gas-phase dissociation SnMe2(NH2) → SnMe(NH2) + CH3
functional: r²SCAN-D4//ωB97X-D3(BJ)
remark: not checked against measurements
BDE at 0 K: 1.18 eV